Q: What does DD-PBE0 give for amorphous gallium zinc oxide (2:1 Ga:Zn) with one O replaced by Cl (Fermi level at the conduction band minimum, against ½Cl2 and ½O2) (remark: a learned potential made the glass; not checked against measurements; some of its traps are shallow in r2SCAN, and may ionise in a larger cell)?
A: The σ(E$_f$) over sites, q = -1 is 0.50 eV.

Task: estimate the r2SCAN meta-GGA result for an O atom (bonded to 3 In and 1 Zn; 2.97 Å from the defect) at interstitial H (charge -1; as a hydroxyl; nearest metals Zn at 2.5 Å, Zn at 2.6 Å, In at 2.7 Å, In at 2.8 Å and In at 2.9 Å) in amorphous In-Zn-O with In:Zn = 2:1 (remark: such values missed their lab check; a learned potential made the glass; metals trap two of the electrons, and in HSE06 such forms are almost never as stable as charge +1; includes a lasting rearrangement of the glass; the sign means little, as η is near 1).
Answer: NQCC C_Q for ¹⁷O -1.48 MHz and asymmetry parameter of the nuclear quadrupole interaction 0.99